DFT results

At the DFT (r2SCAN) level, AuP2O6 in C2/c shows a nearest neighbours (P–O) of 1.49 Å and a nearest neighbours (Au–O) of 2.12 Å. According to DFT (r2SCAN), CaY5Pd6 in Immm has a nearest neighbours (Y–Pd) of 2.96 Å and a nearest neighbours (Ca–Pd) of 3.11 Å. At the DFT (r2SCAN) level, CsNaAu in I4/mmm shows a nearest neighbours (Au–Au) of 2.87 Å, a nearest neighbours (Na–Au) of 3.00 Å and a nearest neighbours (Cs–Au) of 3.75 Å. At the DFT (r2SCAN) level, Sc5TiAl4 in P4/mmm shows a nearest neighbours (Sc–Al) of 2.92 Å and a nearest neighbours (Sc–Ti) of 3.02 Å. According to DFT (r2SCAN), Cu3Ag2Ga8 in P2/m has a nearest neighbours (Cu–Ga) of 2.48 Å and a nearest neighbours (Ag–Ga) of 2.60 Å. According to r2SCAN+rVV10, Sn6As2TeS3 in C2/m has a nearest neighbours (Sn–S) of 2.67 Å, a nearest neighbours (Sn–As) of 2.78 Å and a nearest neighbours (Sn–Te) of 3.05 Å. At the r2SCAN+rVV10 level, C10H18O5 in C2 shows a nearest neighbours (H–O) of 0.99 Å, a nearest neighbours (C–H) of 1.09 Å and a nearest neighbours (C–O) of 1.42 Å. According to DFT (r2SCAN), CdPdO3 in R-3 has a nearest neighbours (Pd–O) of 2.00 Å and a nearest neighbours (Cd–O) of 2.18 Å. At the DFT (r2SCAN) level, Ni5Al2Ge in I4/mmm shows a nearest neighbours (Ni–Al) of 2.45 Å, a nearest neighbours (Ni–Ge) of 2.50 Å and a nearest neighbours (Ni–Ni) of 2.50 Å. According to r2SCAN+rVV10, Fr5Sb2Br12 in C2/m has a nearest neighbours (Sb–Br) of 2.69 Å and a nearest neighbours (Fr–Br) of 3.62 Å. At the r2SCAN+rVV10 level, C17H15BrO2 in P21 shows a nearest neighbours (C–H) of 1.08 Å, a nearest neighbours (C–O) of 1.23 Å, a nearest neighbours (C–C) of 1.35 Å and a nearest neighbours (C–Br) of 1.90 Å. At the DFT (r2SCAN) level, Y4AsS2 in C2/m shows a nearest neighbours (Y–S) of 2.73 Å and a nearest neighbours (Y–As) of 2.79 Å. At the r2SCAN+U+rVV10 level, KCoFe2Br8 in P1 shows a nearest neighbours (Fe–Br) of 2.32 Å, a nearest neighbours (Co–Br) of 2.50 Å and a nearest neighbours (K–Br) of 3.21 Å. At the DFT (r2SCAN) level, Ca2Au4Al3 in Cmce shows a nearest neighbours (Au–Al) of 2.59 Å and a nearest neighbours (Ca–Au) of 3.10 Å. At the r2SCAN+rVV10 level, CoCr3Te8 in C2/m shows a nearest neighbours (Co–Te) of 2.57 Å and a nearest neighbours (Cr–Te) of 2.68 Å. At the r2SCAN+rVV10 level, C14H14CuIN2O2 in Pc shows a nearest neighbours (H–C) of 1.08 Å, a nearest neighbours (C–O) of 1.22 Å, a nearest neighbours (N–C) of 1.34 Å, a nearest neighbours (C–C) of 1.38 Å, a nearest neighbours (N–Cu) of 2.00 Å and a nearest neighbours (Cu–I) of 2.61 Å. At the DFT (r2SCAN) level, Mg5TiRh6 in Cmmm shows a nearest neighbours (Ti–Rh) of 2.60 Å and a nearest neighbours (Mg–Rh) of 2.64 Å. According to DFT (r2SCAN), Fe4Rh in I4/mmm has a nearest neighbours (Fe–Fe) of 2.49 Å and a nearest neighbours (Fe–Rh) of 2.57 Å. At the DFT (r2SCAN) level, HfZrTi2N4 in P2/m shows a nearest neighbours (Ti–N) of 2.16 Å, a nearest neighbours (Hf–N) of 2.22 Å and a nearest neighbours (Zr–N) of 2.25 Å. According to DFT (r2SCAN), Ti6Fe5Ni in Cmmm has a nearest neighbours (Ti–Fe) of 2.55 Å and a nearest neighbours (Ti–Ni) of 2.60 Å. At the DFT (r2SCAN) level, Hf3Zr2Co2 in C2/m shows a nearest neighbours (Hf–Co) of 2.56 Å and a nearest neighbours (Zr–Co) of 2.66 Å. According to r2SCAN+rVV10, C9H12INO3 in P21 has a nearest neighbours (H–O) of 0.98 Å, a nearest neighbours (H–N) of 1.03 Å, a nearest neighbours (C–H) of 1.08 Å, a nearest neighbours (C–O) of 1.25 Å, a nearest neighbours (C–C) of 1.39 Å and a nearest neighbours (C–I) of 2.11 Å. At the DFT (r2SCAN) level, YbReO3 in Pnma shows a nearest neighbours (Re–O) of 2.03 Å and a nearest neighbours (Yb–O) of 2.28 Å. At the DFT (r2SCAN) level, Ti6In2N in P4/mmm shows a nearest neighbours (Ti–N) of 2.07 Å, a nearest neighbours (Ti–In) of 2.93 Å and a nearest neighbours (Ti–Ti) of 2.93 Å.